{"formula": "Pt2Se3Te", "sg": "P3m1", "case": "neutral selenium-on-platinum antisite (site 3 of 4), 36-atom cell", "xc": "HSE06+D3(BJ)", "electronic density of states near the Fermi level (within about 0.4 eV) [states/eV per atom]": 0.189}
{"formula": "ScPt2Si2", "sg": "P4/nmm", "xc": "N12", "electronic density of states near the Fermi level (within about 0.4 eV) [states/eV per atom]": 0.485}
{"formula": "Y5BSe4", "sg": "I4/m", "case": "neutral boron-site vacancy, 40-atom cell", "xc": "r2SCAN", "electronic density of states near the Fermi level (within about 0.4 eV) [states/eV per atom]": 0.349}
{"formula": "Y2BiO2", "sg": "I4/mmm", "case": "hafnium incorporated on the bismuth sublattice, 1 in 5", "xc": "HSE06", "electronic density of states near the Fermi level (within about 0.4 eV) [states/eV per atom]": 0.060}
{"formula": "Al8C3N4", "sg": "R-3m", "case": "oxygen incorporated on the nitrogen sublattice (site 2 of 2), 1 in 12", "xc": "PBEsol", "electronic density of states near the Fermi level (within about 0.4 eV) [states/eV per atom]": 0.103}
{"formula": "LiNi2Si", "sg": "Fm-3m", "case": "germanium incorporated on the silicon sublattice, 1 in 8", "xc": "HSE06", "electronic density of states near the Fermi level (within about 0.4 eV) [states/eV per atom]": 0.430}
{"formula": "Ir3Rh2Cu2", "sg": "Imm2", "xc": "BLYP", "electronic density of states near the Fermi level (within about 0.4 eV) [states/eV per atom]": 1.092}
{"formula": "Cu3BiS4", "sg": "I-42m", "xc": "r2SCAN+SOC", "electronic density of states near the Fermi level (within about 0.4 eV) [states/eV per atom]": 0.580}
{"formula": "VPtS4", "sg": "C2/m", "xc": "LDA", "electronic density of states near the Fermi level (within about 0.4 eV) [states/eV per atom]": 0.496, "degree of spin polarisation around E_F [%]": 12.92, "maximum atom-resolved spin moment [μ_B]": 0.648}
{"formula": "Sr4YSe5", "sg": "I4/m", "case": "sulfur incorporated on the selenium sublattice (next to 4 Sr and 2 Y), 1 in 15", "xc": "PBEsol", "electronic density of states near the Fermi level (within about 0.4 eV) [states/eV per atom]": 0.252}
{"formula": "Mn2CrGeS6", "sg": "R3", "xc": "PBEsol", "electronic density of states near the Fermi level (within about 0.4 eV) [states/eV per atom]": 0.550, "degree of spin polarisation around E_F [%]": -63.62, "maximum atom-resolved spin moment [μ_B]": 2.403}
{"formula": "Ta2V3Ni", "sg": "R-3m", "xc": "HISS", "electronic density of states near the Fermi level (within about 0.4 eV) [states/eV per atom]": 0.772}
{"formula": "LuScNi2Ga4", "sg": "Amm2", "xc": "MVS", "electronic density of states near the Fermi level (within about 0.4 eV) [states/eV per atom]": 0.363}
{"formula": "Ca8PdAu5", "sg": "I-4", "xc": "r2SCAN+rVV10", "electronic density of states near the Fermi level (within about 0.4 eV) [states/eV per atom]": 0.500}
{"formula": "ScTi3", "sg": "P6_3/mmc", "case": "neutral scandium-site vacancy, 24-atom cell", "xc": "HSE06", "electronic density of states near the Fermi level (within about 0.4 eV) [states/eV per atom]": 0.816}
{"formula": "bixbyite divanadium trioxide", "case": "manganese incorporated on the vanadium sublattice (site 1 of 2), 1 in 16", "xc": "r2SCAN", "electronic density of states near the Fermi level (within about 0.4 eV) [states/eV per atom]": 0.421, "degree of spin polarisation around E_F [%]": 99.99, "total magnetization of the cell [μ_B]": 34, "maximum atom-resolved spin moment [μ_B]": 4.139}